Simulation summary

Formula, System, Functional, Remark, ¹⁷O quadrupole coupling constant (C_Q) [MHz]
amorphous InGaZnO4, "O atom (bonded to 1 In, 2 Ga and 1 Zn; 2.78 Å from the defect) at interstitial H (charge -1; as a hydroxyl; nearest metals Zn at 2.3 Å, Ga at 2.3 Å, In at 2.6 Å, Ga at 2.7 Å and Ga at 3.2 Å)", LAK on r²SCAN geometries, "such values missed their lab check; a learned potential made the glass; it may ionize in a larger cell; metals trap two of the electrons, and in HSE06 such forms are almost never as stable as charge +1; includes a lasting rearrangement of the glass", -1.81